* CuInSnGeO6 (space group R3): DFT (PBE) electronic density of states near the Fermi level (within about 0.4 eV) 0.151 states/eV per atom, excess enthalpy over a mechanical mixture of R3 CuInSn2O6 and R3 CuInGe2O6 34.83 meV per atom
* Nb2TiHf2C2N3 (space group No. 44): DFT (PBE) electronic density of states near the Fermi level (within about 0.4 eV) 0.397 states/eV per atom
* Ni2Pd2RuPtSi3 (space group No. 38): DFT (PBEsol) electronic density of states near the Fermi level (within about 0.4 eV) 0.461 states/eV per atom, excess enthalpy over a mechanical mixture of Amm2 PtPd3Ni2Si3 and Amm2 PtRu3Ni2Si3 20.87 meV per atom
* Ga2Fe6C (space group No. 123), Zn_Ga, 12.5% Zn-doped: DFT (PBEsol) electronic density of states near the Fermi level (within about 0.4 eV) 0.820 states/eV per atom, spin polarization P close to the Fermi level -47.78 %, M_tot per cell 41.51 μB, largest local spin magnetic moment μ_spin 2.248 μB
* Y2CoGa8 (space group P4/mmm), neutral Ga interstitial, 33-atom cell: DFT (PBE) electronic density of states near the Fermi level (within about 0.4 eV) 0.384 states/eV per atom
* ordered In0.5Ga0.5Te (space group No. 6), V_Ga^{×} (site 3 of 3), calculated in a cell of 24 atoms: rev-vdW-DF2 (remark: doubtful) electronic density of states near the Fermi level (within about 0.4 eV) 0.346 states/eV per atom
* ordered RuCl1.5Br1.5 (space group No. 38), Pb_Ru, 1 in every 8 substituted: rVV10 (remark: doubtful) electronic density of states near the Fermi level (within about 0.4 eV) 0.708 states/eV per atom
* A15 SnV3, Pb_Sn, 12.5% Pb-doped: DFT (r2SCAN) (remark: doubtful) electronic density of states near the Fermi level (within about 0.4 eV) 1.075 states/eV per atom
* ZrTe2 (space group No. 164), Ta_Zr, 25% Ta doping, +1.5% biaxial strain in the (0001) plane: DFT (r2SCAN) electronic density of states near the Fermi level (within about 0.4 eV) 0.382 states/eV per atom
* TaSiC2 (space group No. 156), Si_C^{×} (site 5 of 6), calculated in a cell of 36 atoms: DFT (PBEsol) electronic density of states near the Fermi level (within about 0.4 eV) 0.310 states/eV per atom
* Zr2HfN3 (space group No. 71), C_N (site 1 of 2), 16.7% C-doped: DFT (r2SCAN) (remark: doubtful: the k-mesh, or the interpolation on it, may be too coarse) electronic density of states near the Fermi level (within about 0.4 eV) 0.266 states/eV per atom
* Ni2Ge (space group P63/mmc), Si substituting for Ge, 1 in 12: DFT (PBEsol) electronic density of states near the Fermi level (within about 0.4 eV) 0.555 states/eV per atom
* GeSn7 (space group P-43m): DFT (r2SCAN) electronic density of states near the Fermi level (within about 0.4 eV) 0.073 states/eV per atom
* Al4PtIr2 (space group No. 12): DFT-LDA electronic density of states near the Fermi level (within about 0.4 eV) 0.482 states/eV per atom
* VNb2Ta3AsP5 (space group No. 8): rSCAN electronic density of states near the Fermi level (within about 0.4 eV) 0.235 states/eV per atom
* Co2NiAgAl4 (space group Pmmm): SCAN electronic density of states near the Fermi level (within about 0.4 eV) 0.315 states/eV per atom, spin polarization P close to the Fermi level -8.80 %, largest local spin magnetic moment μ_spin 1.014 μB
* NbMoSe4 (space group No. 187): GFN1-xTB (tight binding) (remark: doubtful: it relaxed to a cell whose proportions differ from the given one's by over 8%) electronic density of states near the Fermi level (within about 0.4 eV) 0.555 states/eV per atom
* PbNi3SnS2 (space group R-3m), Ga substituting for Pb, 1 in 4: DFT (r2SCAN) (remark: doubtful) electronic density of states near the Fermi level (within about 0.4 eV) 0.477 states/eV per atom
* VTiO4 (space group No. 1), neutral vanadium-on-titanium antisite, calculated in a cell of 36 atoms: DFT (PBEsol) electronic density of states near the Fermi level (within about 0.4 eV) 0.388 states/eV per atom, spin polarization P close to the Fermi level 79.99 %, M_tot per cell 7 μB, largest local spin magnetic moment μ_spin 0.823 μB
* Ti (space group No. 225), Ti_i^{×}, calculated in a cell of 36 atoms: DFT (PBEsol) electronic density of states near the Fermi level (within about 0.4 eV) 1.575 states/eV per atom
* Fe2P-type Pd2Ge: DFT (PBEsol) electronic density of states near the Fermi level (within about 0.4 eV) 0.237 states/eV per atom, ω_max(Γ) of the simulation cell 245.1 cm-1
* RuRe (space group No. 156), Pt_Ru (site 3 of 5), 20% Pt-doped: DFT (PBEsol) electronic density of states near the Fermi level (within about 0.4 eV) 0.802 states/eV per atom
* Al3V3N8 (space group P-6), C substituting for N (next to 3 V), 12.5% C: DFT (PBE) (remark: doubtful: the average over energy may be far from the value at the Fermi level itself, and can even change the other way) electronic density of states near the Fermi level (within about 0.4 eV) 0.161 states/eV per atom
* TiBeB (space group No. 187), V_Be^{×}, calculated in a cell of 24 atoms: DFT (PBEsol) electronic density of states near the Fermi level (within about 0.4 eV) 0.508 states/eV per atom